Simulation summary

| Crystal | Functional | Remark | Result |
|---|---|---|---|
| cubic GaN (110) grown on cubic ZnS (110) | r²SCAN+rVV10 with HSE06 band edges | - | valence band offset (GaN relative to ZnS) -0.305 eV; conduction band offset (GaN relative to ZnS) -0.705 eV |
| P-3m1 TiS2(0001) on R-3c InF3(11-20), fit 3 | r²SCAN+rVV10 with HSE06 band edges | - | valence band offset (TiS2 relative to InF3) 5.55 eV; conduction band offset (TiS2 relative to InF3) -0.271 eV |
| F-43m BeTe(110) on Pmc21 AlInN2(010) [wurtzite (10-10)], fit 3 | r²SCAN+rVV10 with HSE06 band edges | - | valence band offset (BeTe relative to AlInN2) 1.41 eV; conduction band offset (BeTe relative to AlInN2) 1.28 eV |
| rock-salt CdO (100) grown on trigonal SiO2 (01-11) | r²SCAN+rVV10 with HSE06 band edges | - | valence band offset (CdO relative to SiO2) 1.92 eV; conduction band offset (CdO relative to SiO2) -5.07 eV |
| rhombohedral RbYS2 (0001) grown on rhombohedral RbLuO2 (0001), fit 2 | r²SCAN+rVV10 with HSE06 band edges | - | valence band offset (RbYS2 relative to RbLuO2) 0.372 eV; conduction band offset (RbYS2 relative to RbLuO2) -1.58 eV |
| cubic BaTe (100) grown on rhombohedral RbDyO2 (0001) | r²SCAN+rVV10 with HSE06 band edges | 4f levels left out | valence band offset (BaTe relative to RbDyO2) -1.32 eV; conduction band offset (BaTe relative to RbDyO2) -4.31 eV |
| R-3c LaAlO3(10-14) on R-3m SrCN2(01-12) | r²SCAN+rVV10 with HSE06 band edges | - | valence band offset (LaAlO3 relative to SrCN2) -1.22 eV; conduction band offset (LaAlO3 relative to SrCN2) -0.388 eV |
| R-3c Ga2O3(0001) on R-3m Ca2AsI(0001) | r²SCAN+rVV10 with HSE06 band edges | - | valence band offset (Ga2O3 relative to Ca2AsI) -2.08 eV; conduction band offset (Ga2O3 relative to Ca2AsI) 0.446 eV |
| cubic CsH (100) grown on trigonal Ge2Sb2Te5 (0001) | r²SCAN+rVV10 with HSE06 band edges | - | valence band offset (CsH relative to Ge2Sb2Te5) 0.0821 eV; conduction band offset (CsH relative to Ge2Sb2Te5) 2.97 eV |
| cubic AlP (110) grown on cubic La2Hf2O7 (110) | r²SCAN+rVV10 with HSE06 band edges | - | valence band offset (AlP relative to La2Hf2O7) 2.17 eV; conduction band offset (AlP relative to La2Hf2O7) -1.47 eV |
| zinc-blende ZnTe (110) grown on rhombohedral RbTbSe2 (10-14) | r²SCAN+rVV10 with HSE06 band edges | 4f levels left out | valence band offset (ZnTe relative to RbTbSe2) 0.525 eV; conduction band offset (ZnTe relative to RbTbSe2) 0.0202 eV |
| tetragonal KAlF4 (001) grown on α-ZnAl2S4 (100) | r²SCAN+rVV10 with HSE06 band edges | - | valence band offset (KAlF4 relative to ZnAl2S4) -0.661 eV; conduction band offset (KAlF4 relative to ZnAl2S4) 5.63 eV |
| cubic KMgF3 (100) grown on tetragonal Ba2OTe (001) | r²SCAN+rVV10 with HSE06 band edges | - | valence band offset (KMgF3 relative to Ba2OTe) -5.12 eV; conduction band offset (KMgF3 relative to Ba2OTe) 2.27 eV |
| Fm-3m NaBr(100) on Fd-3m CoAl2O4(100) | r²SCAN+rVV10 with HSE06 band edges | - | valence band offset (NaBr relative to CoAl2O4) -0.696 eV; conduction band offset (NaBr relative to CoAl2O4) -0.447 eV |
| Fm-3m ScN(100) on P2/c ScTaO4(010) | r²SCAN+rVV10 with HSE06 band edges | - | valence band offset (ScN relative to ScTaO4) 3.65 eV; conduction band offset (ScN relative to ScTaO4) -1.22 eV |
| cubic Xe (111) grown on trigonal BaMg2Bi2 (0001) | r²SCAN+rVV10 with HSE06 band edges | - | valence band offset (Xe relative to BaMg2Bi2) -4.66 eV; conduction band offset (Xe relative to BaMg2Bi2) 1.74 eV |